Computed values

Formula  Space group  System  Functional  Remark  Result
Ru-Al compound RuAl  Pm-3m, cubic  Zr occupying the Ru site at the (110) glide plane, sheared to the top of the [001] slip barrier,  PBEsol on r²SCAN geometries  not checked against measurements; the reference site may not be converged; the straight path's top, though a path that relaxes sideways is lower  ΔE_seg (site adjacent to the fault plane, nearest position, negative = segregation favored) -0.630 eV
In in place of one Rh atom 0.8 Å below the Si-terminated MnP-type RhSi(011) surface  -  axes b < a < c, In relaxes off the site  r²SCAN+rVV10 on rescaled rev-vdW-DF2 geometries  the same calculation in rev-vdW-DF2 missed its lab check on pure metals; reference state: a whole plane shifted sideways, so it may depend on the slab's size  segregation energy ΔE_seg referenced to a like site 3.3 Å beneath the surface (negative values favour this site) -1.09 eV
Ge  P63/mmc  Hf on Ge's site at the I3 (T2) stacking fault on (0001), charge 0  r²SCAN (VASP)  not checked against measurements  ΔE_seg (site adjacent to the fault plane, nearest position, negative = segregation favored) 0.103 eV; segregation energy at the lowest-energy site near the fault (negative = bound) 0.088 eV; change in fault energy per 1% of sites, estimated for a dilute random solid solution 9.2 mJ/m²
Al in place of one Rh atom 4.0 Å below the Rh(110) surface  -  -  BEEF-vdW on rescaled rev-vdW-DF2 geometries  the same calculation in rev-vdW-DF2 missed its lab check on pure metals; reference state: run without spin, though it may be magnetic  segregation energy ΔE_seg referenced to a like site 5.2 Å beneath the surface (negative values favour this site) -0.04 eV